* Na2ThF6 (space group P-62m), (10-10) surface, 15.6 Å film: r2SCAN E_vac − E_CBM 1.09 eV
* zinc blende AlAs(110) surface, t_film = 14.1 Å: r2SCAN+D3(BJ) E_vac − E_CBM 4.39 eV [experiment: AlAs (zincblende, F-43m): electron affinity = 3.5 eV (298 K)]